Simulation summary

CsMg2Cd2Bi3 (P4mm) was studied in DFT (PBEsol), where its formation energy equals -0.2 eV per atom. Pb₂Si₃ (R3̄m) was studied in BEEF-vdW, where its formation energy equals 0.4 eV per atom. Cs2RbWBr6 (Fm-3m) was studied in PET-MAD-S 1.6 (machine-learned potential), where its formation energy equals -1.4 eV per atom. Within r2SCAN+SOC, MgCd3Te4 (Amm2) is found to have a formation energy of -0.7 eV per atom. NaAgIn₂S₂Te₂ (C2) was studied in MACE-MPA-0+D3(BJ) (machine-learned potential), where its formation energy equals -0.5 eV per atom. Within DFT (PBEsol), Mg₂CdO₃ (P4/nmm) is found to have a formation energy of -2.2 eV per atom. Within optB88-vdW, W2MnS4Se2 (P3m1) (remark: not the ground state; doubtful: it includes the strain energy of another functional's geometry) is found to have a formation energy of -0.8 eV per atom. Within DFT (PBEsol), SrAlGaPo₄ (I222) is found to have a formation energy of -0.5 eV per atom. Within DFT (PBEsol), NbCuAg (P6₃/mmc) is found to have a formation energy of 0.1 eV per atom. Experiment gives Fe2P (P-62m) a formation enthalpy of -161 kJ/mol, or -0.556 eV/atom (298 K). Within DFT (PBEsol), diiron phosphide (I4/mcm) is found to have a formation energy of -0.4 eV per atom. Within PET-OMat-S (machine-learned potential), Cu₂InCoSe₄ (I4̄2m) is found to have a formation energy of -0.3 eV per atom. Ti3Ta2Zn (Cmmm) was studied in r2SCAN meta-GGA (remark: doubtful: the cells may differ in a second way, such as a distortion that only some of them made, so their differences needn't come from the stated change), where its formation energy equals 0.0 eV per atom. NbRh₃Cd₂ (P4/mmm) was studied in HSE06 hybrid DFT, where its formation energy equals -0.5 eV per atom. Within r2SCAN meta-GGA, CaMgAgEu (F4̄3m) (remark: not the ground state) is found to have a formation energy of -0.1 eV per atom. La₂MgO₂ (I4/mmm) was studied in mBEEF, where its formation energy equals -2.5 eV per atom. Within rev-vdW-DF2, Hg₅Zn₂Se₇ (I4̄m2) is found to have a formation energy of -0.3 eV per atom.